Compound & Space group & Case & Method & Transition level above valence band (+1/0) [eV] & Transition level below conduction band (+1/0) [eV] \\
\hline
MgCd3O4 & P-43m & interstitial O & hybrid DFT (HSE06) & 0.91 & 0.92 \\